Calculated properties

[DFT (r2SCAN)] Cd8Se5Te3 [Pm], neutral Te-on-Se antisite (site 2 of 5), 32-atom cell: mean radial shift ⟨Δr⟩ of the defect's first neighbours (negative if inward) = 0.128 Å, maximum host-atom displacement Δr_max = 0.166 Å